First-principles data

LuY2LaO6 (No. 156), (11-20) surface plane, 7.4-Å-thick slab / DFT (PBEsol) / specific surface energy 1.3 J m-2
wurtzite cadmium telluride, (10-10) surface plane, 4.0-Å-thick slab / PET-OMat-S (machine-learned potential) / specific surface energy 0.2 J m-2
SnTiHf2S8 (No. 6), isolated sheet, 1 layer thick / PBE+D3(BJ) / conduction band minimum below the vacuum level 5.7 eV
β-zirconium nitride chloride, isolated sheet, 1 layer thick / DFT-LDA / electron effective mass 0.59 m_0
cubic indium phosphide (No. 216), (110) surface plane, 8.4-Å-thick slab / DFT (r2SCAN) / conduction band minimum below the vacuum level 3.8 eV [observed: electron affinity = 4.38 eV (single crystal, (110) face, photoelectric threshold minus gap)]
ordered Ta0.5Nb0.5P (No. 25), (010) surface plane, 8.3-Å-thick slab / DFT (PBEsol) / vacuum work function 4.8 eV
InZrN2 (No. 123) / PET-MAD-S 1.6 (machine-learned potential) / V/N 12 Å^3/atom
Al6Co, (100)-oriented film, approximately 9 Å thick, {310} in cubic notation, with iron replacing the outermost aluminum / r²SCAN+rVV10 (remark: doubtful) / density of electronic states g(E) within roughly 0.2 eV on either side of the Fermi level 0.329 states/eV per atom / spin polarisation near the Fermi level -24.52 % / maximum spin magnetic moment on a single atom 2.229 μB
Al2Co (No. 164) / DFT (PBEsol) / density of electronic states g(E) within roughly 0.2 eV on either side of the Fermi level 0.594 states/eV per atom / ⟨v_F⟩ 4.670 10⁵ m/s / spin polarisation near the Fermi level -7.12 % / maximum spin magnetic moment on a single atom 0.565 μB
beta-copper(I) tetraiodomercurate(II), (101) surface plane, 16.7-Å-thick slab / DFT-LDA / VBM depth below vacuum 5.5 eV
Mo2WSe3Te3, sheet / PET-MAD-S 1.6 (machine-learned potential) (remark: doubtful: the cell and its end members may not have kept one structure) / mixing energy relative to isostructural WSeTe and MoSeTe sheets 1.523 meV/atom
Pt2YSi2 (No. 129), (100) surface plane, 6.3-Å-thick slab / DFT (PBEsol) / density of electronic states g(E) within roughly 0.2 eV on either side of the Fermi level 0.716 states/eV per atom
niobium iron antimonide half-Heusler / MACE-MPA-0+D3(BJ) (machine-learned potential) / ΔE_f -0.4 eV atom⁻¹
B2 FeTi / PW91 / density of electronic states g(E) within roughly 0.4 eV on either side of the Fermi level 0.391 states/eV per atom
B2NP (No. 160), (11-20) surface plane, 8.7-Å-thick slab / hybrid DFT (HSE06) / computed bandgap energy 1.2 eV
ω-Zr (P6/mmm), (0001) surface, 5.2 Å film / DFT (PBEsol) / average nearest-neighbor distance 2.862 angstrom / slab thickness d between the centres of the outermost atoms 2.781 angstrom / closest atom–atom distance 2.781 angstrom
α-iron, (110) surface plane, 10.0-Å-thick slab / MACE-MPA-0 (machine-learned potential) / specific surface energy 2.3 J m-2 [observed: Fe (bcc, Im-3m): mean surface energy = 2.1 J/m²]
SnNiRuSi (No. 31) / PET-OMat-S (machine-learned potential) / V/N 16 Å^3/atom
wurtzite gallium arsenide (No. 186), (10-10) surface plane, 6.9-Å-thick slab / DFT (PBEsol) / computed minimum direct energy gap 1.133 eV [observed: bulk GaAs (zincblende, F-43m): band gap = 1.4 eV]
InTi (No. 187), (11-20) surface plane, 9.3-Å-thick slab / DFT (PBE) / density of electronic states g(E) within roughly 0.2 eV on either side of the Fermi level 1.230 states/eV per atom / spin polarisation near the Fermi level 10.77 % / maximum spin magnetic moment on a single atom 0.521 μB
Al6C3SeS2 (No. 157), (10-10) surface plane, 10.4-Å-thick slab / HSEsol / conduction band minimum below the vacuum level 3.0 eV
TaNbO5 (P2/m), neutral Nb vacancy, 28-atom cell, from the pure elements / DFT (PBEsol) (remark: doubtful) / formation energy 18.0 eV
ZrHf2S4Te2, isolated sheet / DFT (PBEsol) / VBM depth below vacuum 5.5 eV
ordered Sn0.5Ge0.5 (No. 156), (11-20) surface plane, 6.5 Å film with H-terminated surfaces / DFT (PBEsol) / film thickness t between the outermost non-hydrogen atom centers 4.630 angstrom / minimum interatomic distance excluding H atoms 2.452 angstrom
NbTaScLaO8 (No. 8) / SevenNet-l3i5 (machine-learned potential) / B_0 83 GPa
ordered In0.5Ga0.5Se (No. 164), isolated sheet, 1 layer thick / r²SCAN+rVV10 (remark: doubtful) / VBM depth below vacuum 6.3 eV
AlIn3Sb4 (P-43m) / DFT-LDA (remark: doubtful: it includes the strain energy of another functional's geometry) / ΔH_mix relative to AlSb (F-43m) and InSb (F-43m) 4.992 meV/atom
ordered Ge0.125Si0.875 (No. 11), substitutional antimony on the silicon site (Sb_Si) (site 4 of 7), substituted fraction x = 1/28 / DFT (PBEsol) / substitution energy E_sub 0.9 eV
Li2O (Fm-3m), (111) surface, 5.3 Å film / HSE06@PBE / VBM depth below vacuum 5.1 eV
TaZrN2 (No. 12), (010) surface plane, 6.1-Å-thick slab / DFT (PBEsol) / vacuum work function 3.8 eV
ordered Si0.5Ge2.5N4 (No. 6) / revPBE+D3(BJ) / ΔE_f -0.2 eV atom⁻¹
LuCu5 (F-43m), Pd substituting for Cu (16-fold site), 1 in 20 / WC (remark: doubtful: it includes the strain energy of another functional's geometry) / substitution energy E_sub -1.1 eV